DFT results

Al₂BP₃ in P3m1, no. 156, at 4.5 GPa
functional: DFT-r2SCAN
remark: without LO-TO splitting
highest zone-center phonon frequency: 733 cm⁻¹